Simulation summary

hydroxylated α-cristobalite SiO2(101) (single silanols, 4.9 OH/nm²), gain peak (mostly the umbrella of CH3 bonded to Si) in the infrared difference spectrum (after less before, reacting groups only, field normal to the surface, 20 cm-1 line width) of the step O-H* + SiMe3Cl → O-SiMe2Cl* + CH4, computational cell 1.6 nm² in area | r2SCAN+rVV10 (remark: such values missed their lab check in r2SCAN+rVV10; the product may have lower forms) | harmonic wavenumber: 1282 cm-1
In2O3 with an amorphous structure, In atom (bonded to 6 O; 2.51 Å from the defect) at interstitial H (charge -1; as H on metal; nearest metals In at 1.8 Å, In at 2.0 Å, In at 2.5 Å, In at 3.3 Å and In at 3.7 Å) | r²SCAN (remark: not checked against measurements; a learned potential made the glass; usually not the lowest form at this charge; without the cell's charged background, about 0.2 eV higher per unit of positive charge; with the core hole its sign may differ) | initial-state In 1s binding-energy shift (relative to its element's mean in the defect-free film): 0.07 eV | initial-state In 1s binding-energy shift (relative to the same atom without the defect): 0.10 eV
gaseous SiHF2Br, name: bromodifluorosilane | ωB97X-D3(BJ) | zero-point energy: 0.444 eV | lowest harmonic wavenumber: 200 cm-1 | highest harmonic wavenumber: 2357 cm-1
gaseous ZnCl2(OMe2), name: dichloro(dimethyl ether)zinc | binary-encounter-Bethe (BEB) theory on Hartree-Fock orbitals with an ωB97M-V threshold (remark: not checked against measurements) | total electron-impact ionization cross section at 12 eV: 0.316 Å² | total electron-impact ionization cross section at 15 eV: 2.02 Å² | total electron-impact ionization cross section at 20 eV: 5.27 Å² | total electron-impact ionization cross section at 30 eV: 10.2 Å² | total electron-impact ionization cross section at 50 eV: 14.5 Å² | total electron-impact ionization cross section at 70 eV: 15.6 Å²